First-principles data

DFT-r2SCAN gives Na2ZnAlF7 weberite an electron band mass of 0.56 m_e. DFT-r2SCAN gives ZnPu2F8 (space group C2/m) an electron band mass of 41.00 m_e. DFT-r2SCAN gives AgTa2O6 (space group C2/m) an electron band mass of 2.30 m_e. DFT-r2SCAN predicts that antiperovskite Ca3PbO (space group Pm-3m) has an electron band mass of 0.10 m_e. r2SCAN+rVV10 predicts that C9H12LiNO3 (space group P-1) has an electron band mass of 3.50 m_e. DFT-r2SCAN gives CsAgF2 (space group Cmcm) an electron band mass of 0.58 m_e. DFT-r2SCAN gives RaReF6 (space group R-3m) an electron band mass of 15.00 m_e. DFT-r2SCAN predicts that CaO2 (space group Cmcm) has an electron band mass of 0.92 m_e. DFT-r2SCAN gives NaLaTiO4 (space group P4/nmm) an electron band mass of 0.93 m_e. r2SCAN+rVV10 predicts that Rb2ZnSnTe4 (space group I-42m) has an electron band mass of 0.36 m_e. DFT-r2SCAN gives K3MnH6 (space group Fm-3m) an electron band mass of 2.10 m_e. DFT-r2SCAN predicts that K2ScSi4O10F (space group I4/m) has an electron band mass of 0.54 m_e. r2SCAN+rVV10 gives Tl2CdNpS4 (space group P2/m) an electron band mass of 6.80 m_e. DFT-r2SCAN gives Li5PaO5 (space group C2/m) an electron band mass of 3.30 m_e. r2SCAN+rVV10 gives NdDy2In3Se6 (space group C2/m) an electron band mass of 0.68 m_e. DFT-r2SCAN gives Na3Ta3WN8 (space group R-3m) an electron band mass of 0.81 m_e. DFT-r2SCAN predicts that RbHgBeF6 (space group C2) has an electron band mass of 24.00 m_e. DFT-r2SCAN gives CaInGaO4 (space group Cmcm) an electron band mass of 0.31 m_e. r2SCAN+rVV10 gives C6H2Br2N2O (space group P212121) an electron band mass of 4.90 m_e. DFT-r2SCAN gives RbKZnPb (space group Amm2) an electron band mass of 0.48 m_e. DFT-r2SCAN predicts that BaMg3(CO3)4 (space group R32) has an electron band mass of 2.50 m_e. r2SCAN+rVV10 gives Cs2NbI4F2 (space group I4/mmm) an electron band mass of 21.00 m_e. r2SCAN+rVV10 gives Rb2PbPuSe4 (space group P2/m) an electron band mass of 8.30 m_e. r2SCAN+U predicts that BaSm2CoO5 (space group Immm) has an electron band mass of 0.84 m_e. r2SCAN+rVV10 gives RbPoS3 (space group P-1) an electron band mass of 0.55 m_e. DFT-r2SCAN gives CsPdF3 (space group Pm-3m) an electron band mass of 1.80 m_e. DFT-r2SCAN predicts that triclinic cupric tungstate has an electron band mass of 6.90 m_e. r2SCAN+rVV10 gives Rb2DyHoTe4 (space group P2/m) an electron band mass of 0.48 m_e. r2SCAN+rVV10 predicts that Tl2PtBr2Cl4 (space group I4/mmm) has an electron band mass of 0.56 m_e. r2SCAN+rVV10 predicts that C12H8Ag2FeN8 (space group C2/c) has an electron band mass of 6.30 m_e. DFT-r2SCAN gives YMoN3 (space group P21/m) an electron band mass of 0.99 m_e. r2SCAN+rVV10 predicts that YBr2F (space group Immm) has an electron band mass of 0.77 m_e.